1. InBa5 (P4/mmm), (100) biaxial strain, ε∥ = +2.4%, ε⊥ = 0: MACE-MPA-0 (machine-learned potential) energy relative to the unstrained cell 5.495 meV/atom, mean in-plane stress, positive in tension 0.629 GPa